* FeKO3 (Pm-3m): LAK formation energy per atom -1.39 eV per atom
* Mo2Ru5Ti3 (P4/mmm): r²SCAN formation energy per atom -0.40 eV per atom
* BiCuGeSe (R3m): OFR2 (remark: doubtful: it includes the strain energy of another functional's geometry) formation energy per atom -0.02 eV per atom
* Al3BCo6Y2 (P-6m2): PBEsol formation energy per atom -0.38 eV per atom
* BiHfO6Sr2 (R3): PBEsol formation energy per atom -2.66 eV per atom
* C17H10N5O8Se4 (P-1): rMS-RPBEl (remark: doubtful: it includes the strain energy of another functional's geometry) formation energy per atom 0.00 eV per atom
* AgPt7 (Fm-3m): LDA (remark: doubtful: it includes the strain energy of another functional's geometry) formation energy per atom 0.03 eV per atom
* Co4NbTa (P-3m1), P-3m1-type order, 62% pairs of dissimilar atoms: HSE06 (remark: doubtful: it includes the strain energy of another functional's geometry) formation energy per atom -0.07 eV per atom
* Ga2Nb3Ru3 (R3m): PBEsol formation energy per atom -0.31 eV per atom
* RuSn2 (Fm-3m): PET-MAD-S 1.6 (machine-learned potential) formation energy per atom -0.02 eV per atom
* TaMnAl2 (P4/mmm): HSE06 (remark: doubtful: it relaxed to a cell whose proportions differ from the given one's by over 8%) formation energy per atom -0.22 eV per atom
* FTl (Pbcm): HSE06 (remark: doubtful: it includes the strain energy of another functional's geometry) formation energy per atom -1.74 eV per atom; vs experiment: formation enthalpy = -324.7 kJ/mol (298 K)